DFT results

## triclinic NiPd2Sn4 in P1, #1
HSE06 results
remark: doubtful: it includes the strain energy of another functional's geometry
Ni3Sn4–Pd3Sn4 mixing energy (C2/m endmembers as reference): 12.65 meV atom⁻¹